DFT results

Compound & Space group & System & Functional & Result \\
\hline
tetragonal CuSrTeF & P4/nmm & antisite F on the Te sublattice (FTe), under the most favorable growth conditions for the defect & r2SCAN with HSE06 band edges & defect formation energy at the valence band maximum (q = +1) 1.63 eV; defect formation energy at the valence band maximum (q = 0) 2.85 eV; defect formation energy at the valence band maximum (q = -1) 3.23 eV; defect formation energy at the valence band maximum (q = -2) 5.55 eV; defect formation energy at the valence band maximum (q = -3) 8.02 eV \\
monoclinic LaSe$_{2}$ & P2$_{1}$/c & O atom occupying a Se lattice site (OSe), 4e position (0.13, 0.74, 0.13), grown under conditions most conducive to this defect & r2SCAN+rVV10 with HSE06 band edges & defect formation energy at the valence band maximum (q = 0) 1.68 eV \\